| formula | symmetry | system | functional | remark | width of the defect's emission band at half its height, at 300 K [eV] | defect's Huang-Rhys factor |
|---|---|---|---|---|---|---|
| monoclinic Si₂AsPCl₂ | P2₁ | sulfur on the chlorine site | the study of a defect (r2SCAN+rVV10, along one configuration coordinate) | relaxed again to a c axis 10% shorter than its try's | 0.31 | 5.4 |
| rhombohedral Ag₃ScSb₂S₆ | R-3 | palladium on the silver site | the study of a defect (r2SCAN, along one configuration coordinate) | - | 0.27 | 12.1 |
| RbZn2GaS4 | C2/c | As on S's site | the study of a defect (r2SCAN, along one configuration coordinate) | - | 0.37 | 14.0 |
| YAgBr2Cl2 | Cmmm | Ca on Y's site | the study of a defect (r2SCAN, along one configuration coordinate) | - | 0.45 | 20.6 |
| orthorhombic ZnGeSe₃ | P222₁ | arsenic on the selenium site | the study of a defect (r2SCAN, along one configuration coordinate) | - | 0.27 | 7.2 |
| triclinic Hf₃Zr₃Ta₂O₆N₂S₈ | P1 | nitrogen-on-oxygen antisite defect | the study of a defect (r2SCAN, along one configuration coordinate) | - | 0.39 | 12.2 |
| tetragonal NaInSi₂P₄ | I-4 | aluminum on the silicon site | the study of a defect (r2SCAN, along one configuration coordinate) | - | 0.23 | 4.8 |